the reaction SiH2CH3* → SiHCH3* + H* on Si-terminated ZrSi2(021) (axes c < a < b)
functional: harmonic transition-state theory on RPBE//rev-vdW-DF2
log10 of the forward rate constant in s⁻¹ (200 °C): 8.4
log10 of the forward rate constant in s⁻¹ (300 °C): 9.2
log10 of the forward rate constant in s⁻¹ (400 °C): 9.8
log10 of the backward rate constant in s⁻¹ (300 °C, per site at unit coverages): 6.8

(CH₃)₃CNH₂(ads) → CH₃C(CH₂)(CH₃)NH₂(ads) + H(ads) on Mo(110) at a CH₂CHCHCH₂ precoverage of 1.8 nm⁻², supercell area of 1.12 nm²
functional: harmonic transition-state theory on r2SCAN+rVV10//rev-vdW-DF2
remark: the same calculation in rev-vdW-DF2 missed its lab check on clean surfaces' barriers; the layer has a lower arrangement that the search missed; may be too fast, as any rise to the separated fragments isn't counted
log10 of the forward rate constant in s⁻¹ (200 °C): 7.3
log10 of the forward rate constant in s⁻¹ (300 °C): 8.1
log10 of the forward rate constant in s⁻¹ (400 °C): 8.8

bond scission of adsorbed CHCHCHCHCH that gives CHCHCHCHC* and H* on platinum (111)
functional: harmonic transition-state theory on optB88-vdW//rev-vdW-DF2
remark: the same calculation in rev-vdW-DF2 missed its lab check on barriers
log10 of the forward rate constant in s⁻¹ (200 °C): 7.4
log10 of the forward rate constant in s⁻¹ (300 °C): 8.5
log10 of the forward rate constant in s⁻¹ (400 °C): 9.2
log10 of the backward rate constant in s⁻¹ (300 °C, per site at unit coverages): 7.1

HCOOH(ads) → HCOO(ads) + H(ads) on Rh(211) at a Cl precoverage of 5.6 nm⁻², supercell area of 1.07 nm²
functional: harmonic transition-state theory on optB88-vdW//rev-vdW-DF2
remark: the same calculation in rev-vdW-DF2 missed its lab check on clean surfaces' barriers
log10 of the forward rate constant in s⁻¹ (200 °C): 8.0
log10 of the forward rate constant in s⁻¹ (300 °C): 8.9
log10 of the forward rate constant in s⁻¹ (400 °C): 9.5
log10 of the backward rate constant in s⁻¹ (300 °C, per site at unit coverages): 7.9

reaction Ru(PF3)* → Ru* + PF3* on Ru(0001) precovered with 5.9 CO per nm², supercell area of 1.02 nm²
functional: harmonic transition-state theory on r2SCAN+rVV10//rev-vdW-DF2
remark: the same calculation in rev-vdW-DF2 missed its lab check on clean surfaces' barriers; a bond is so stretched that an adsorbate may be little more than its pieces; a ligand is bound by another atom than usual
log10 of the forward rate constant in s⁻¹ (200 °C): 9.5
log10 of the forward rate constant in s⁻¹ (300 °C): 9.9
log10 of the forward rate constant in s⁻¹ (400 °C): 10.3

the reaction Al(C2H5)I* → AlI* + C2H5* on Al-terminated D023-ZrAl3(110)
functional: harmonic transition-state theory on RPBE//rev-vdW-DF2
log10 of the forward rate constant in s⁻¹ (200 °C): 7.1
log10 of the forward rate constant in s⁻¹ (300 °C): 8.0
log10 of the forward rate constant in s⁻¹ (400 °C): 8.6
log10 of the backward rate constant in s⁻¹ (300 °C, per site at unit coverages): 10.8

the reaction Ru(CH3CH(CH2)CH3)Cl(CO)3* + H* → RuCl(CO)3* + CH3CH(CH3)CH3* on Al/Ru-terminated RuAl(110)
functional: harmonic transition-state theory on optB88-vdW//rev-vdW-DF2
remark: the same calculation in rev-vdW-DF2 missed its lab check on barriers; a ligand is bound by another atom than usual; a much lower path may exist
log10 of the forward rate constant in s⁻¹ (200 °C, per site at unit coverages): -2.3
log10 of the forward rate constant in s⁻¹ (300 °C, per site at unit coverages): 0.6
log10 of the forward rate constant in s⁻¹ (400 °C, per site at unit coverages): 2.6

the reaction Si2H6* → SiH3SiH2* + H* on Si-terminated NbSi2(10-12) precovered with 9.1 Cl per nm², 1.53 nm² cell
functional: harmonic transition-state theory on optB88-vdW//rev-vdW-DF2
remark: the same calculation in rev-vdW-DF2 missed its lab check on clean surfaces' barriers; the surface itself rearranges; the layer rearranges into a lower form than its reference; an adsorbed state may be short-lived; it may split as it lands; the layer has a lower arrangement that the search missed; counts from the reactant's rearranged layer; the top may be too high, as its layer is in a higher form than the reactant's; the search may have missed a lower arrangement of the layer; may include a further rebuilding of the surface; the barrier may be far too high, as the top wasn't joined to the reactant; getting through the layer probably has a higher barrier; no saddle, as the path falls straight to the products
log10 of the forward rate constant in s⁻¹ (200 °C): -1.6
log10 of the forward rate constant in s⁻¹ (300 °C): 0.5
log10 of the forward rate constant in s⁻¹ (400 °C): 1.9

Al(CH₃)* → Al* + CH₃* (NiAl(100), Al-terminated)
functional: harmonic transition-state theory on optB88-vdW//rev-vdW-DF2
remark: the same calculation in rev-vdW-DF2 missed its lab check on barriers; only an estimate, as no saddle converged
log10 of the forward rate constant in s⁻¹ (200 °C): 3.1
log10 of the forward rate constant in s⁻¹ (300 °C): 4.6
log10 of the forward rate constant in s⁻¹ (400 °C): 5.6
log10 of the backward rate constant in s⁻¹ (300 °C, per site at unit coverages): 3.0

reaction MoCp2* → Mo(cyclo[CCHCHCHCH])(Cp)* + H* on Si-terminated Mo3Si(110)
functional: harmonic transition-state theory on optB88-vdW//rev-vdW-DF2
remark: the same calculation in rev-vdW-DF2 missed its lab check on barriers; an adsorbate's ring lies on the surface, and has nearly left its metal
log10 of the forward rate constant in s⁻¹ (200 °C): 10.5
log10 of the forward rate constant in s⁻¹ (300 °C): 11.1
log10 of the forward rate constant in s⁻¹ (400 °C): 11.5

the reaction SiH4* → SiH3* + H* on Ni/Si-terminated NiSi(111) precovered with 1.9 (EtCp) per nm², 1.54 nm² cell
functional: harmonic transition-state theory on optB88-vdW//rev-vdW-DF2
remark: the same calculation in rev-vdW-DF2 missed its lab check on clean surfaces' barriers; an adsorbed state may be short-lived; the saddle has no imaginary mode on a rigid slab
log10 of the forward rate constant in s⁻¹ (200 °C): 8.2
log10 of the forward rate constant in s⁻¹ (300 °C): 8.7
log10 of the forward rate constant in s⁻¹ (400 °C): 9.1

reaction Ir(EtCp)(cod)* + O* → Ir(EtCp)* + cyclo[CH(O)CH2CH2CHCHCH2CH2CH]* on Ir(211) precovered with 7.7 O per nm², 1.82 nm² cell, cod: 1,5-cyclooctadiene
functional: harmonic transition-state theory on optB88-vdW//rev-vdW-DF2
remark: the same calculation in rev-vdW-DF2 missed its lab check on clean surfaces' barriers; the path may rise further; only an estimate, as no saddle converged; may be too fast, as any rise to the separated fragments isn't counted; further bonds break past the saddle
log10 of the forward rate constant in s⁻¹ (200 °C, per site at unit coverages): -16.1
log10 of the forward rate constant in s⁻¹ (300 °C, per site at unit coverages): -10.7
log10 of the forward rate constant in s⁻¹ (400 °C, per site at unit coverages): -6.8

reaction hfac* → CF2C(O)CHC(CF3)O* + F* on Al/Cu-terminated η2-CuAl(001) (axes b < c < a), hfac: hexafluoroacetylacetonate
functional: harmonic transition-state theory on RPBE//rev-vdW-DF2
log10 of the forward rate constant in s⁻¹ (200 °C): 12.0
log10 of the forward rate constant in s⁻¹ (300 °C): 12.1
log10 of the forward rate constant in s⁻¹ (400 °C): 12.1
log10 of the backward rate constant in s⁻¹ (300 °C, per site at unit coverages): -6.6

SiCH₃* decomposition to CH₃* + Si* on the mixed Si–Ti termination of Ti₅Si₃(0001)
functional: harmonic transition-state theory on r2SCAN+rVV10//rev-vdW-DF2
remark: the same calculation in rev-vdW-DF2 missed its lab check on barriers; run without spin, with rev-vdW-DF2's change with spin added; the program warned about an electronic state; the barrier may be too low, as DFT didn't follow the whole path
log10 of the forward rate constant in s⁻¹ (200 °C): 1.5
log10 of the forward rate constant in s⁻¹ (300 °C): 3.6
log10 of the forward rate constant in s⁻¹ (400 °C): 5.1
log10 of the backward rate constant in s⁻¹ (300 °C, per site at unit coverages): -1.3

the reaction H2* → 2 H* on Al-terminated θ-CuAl2(001) precovered with 7.5 I per nm², 1.46 nm² cell
functional: harmonic transition-state theory on RPBE//rev-vdW-DF2
remark: the surface itself rearranges; the layer rearranges into a higher form than its reference, and a lower one may exist; may include a further rebuilding of the surface
log10 of the forward rate constant in s⁻¹ (200 °C): -5.4
log10 of the forward rate constant in s⁻¹ (300 °C): -2.9
log10 of the forward rate constant in s⁻¹ (400 °C): -1.1
log10 of the backward rate constant in s⁻¹ (300 °C, per site at unit coverages): 4.1
log10 of the reaction probability per collision from the gas (300 °C, if the layer doesn't block it): -14.7

reaction Hf(cyclo[C(CH2)CHCHCHCH])(MeCp)* → Hf(MeCp)* + cyclo[C(CH2)CHCHCHCH]* on Hf/N-terminated HfN(100)
functional: harmonic transition-state theory on rev-vdW-DF2
remark: this method missed its lab check on barriers; an adsorbate's ring lies on the surface, and has nearly left its metal; the barrier may be far too high, as the path may not begin at the reactant's lowest pose; DFT didn't follow the whole path
log10 of the forward rate constant in s⁻¹ (200 °C): -3.2
log10 of the forward rate constant in s⁻¹ (300 °C): -0.4
log10 of the forward rate constant in s⁻¹ (400 °C): 1.6